Crystal & Space group & Case & Theory & Remark & Result \\
\hline
Ru$_2$Al$_3$ & I4/mmm, tetragonal & Y solute, Δμ$_i$ ≤ 0 and vacancy E$_f$ ≥ 0 as the only bounds on the rich limits, no limits from other compounds & optB86b-vdW on r2SCAN geometries & the same calculation in r2SCAN missed its lab check; this route is in doubt & Q (V_Ru mechanism, equilibrium, Ru-rich, from the most stable site) 7.06 eV; activation energy for Al-vacancy-mediated diffusion at equilibrium under Ru-rich conditions, referenced to the most stable site 3.14 eV; activation energy for Ru-vacancy-mediated diffusion at equilibrium under Al-rich conditions, referenced to the most stable site 3.04 eV; Q (V_Al mechanism, equilibrium, Al-rich, from the most stable site) 4.69 eV \\
RuTi & Pm-3m, cubic & Li solute, Δμ$_i$ ≤ 0 and vacancy E$_f$ ≥ 0 as the only bounds on the rich limits, no limits from other compounds & RPBE on r2SCAN geometries & the same calculation in r2SCAN missed its lab check; this route is in doubt & Q (V_Ru mechanism, equilibrium, Ru-rich, from the most stable site) 8.20 eV; activation energy for Ru-vacancy-mediated diffusion at equilibrium under Ti-rich conditions, referenced to the most stable site 4.87 eV \\
ruthenium aluminide (RuAl) & Pm-3m, cubic & K solute, Δμ$_i$ ≤ 0 and vacancy E$_f$ ≥ 0 as the only bounds on the rich limits, no limits from other compounds & PBEsol on r2SCAN geometries & the same calculation in r2SCAN missed its lab check; may not be converged with the cell's size; this route is in doubt & Q (V_Ru mechanism, equilibrium, Ru-rich, from the most stable site) 3.68 eV; activation energy for Ru-vacancy-mediated diffusion at equilibrium under Al-rich conditions, referenced to the most stable site 2.42 eV \\